Simulation summary

Task: estimate the r²SCAN on r²SCAN+rVV10 geometries result for a surface Mo atom (bonded to 2 H and 10 Mo, and to Si of the adsorbate; 0.1 Å above the adsorbate-free surface's top heavy atom; one of 2 alike) beside reacted SiH4 (split into SiH (on Mo) and 3 × H (on Mo)) on bare Mo(110) slab (at a coverage of 0.89/nm²) (remark: other products may be lower).
Answer: Bader atomic charge q(Mo) in the electronic ground state 0.24 e, q_Bader(Mo) with the core hole (hole charge included) -0.24 e and initial-state ΔBE(Mo 3d5/2) range across like atoms (max − min) 0.18 eV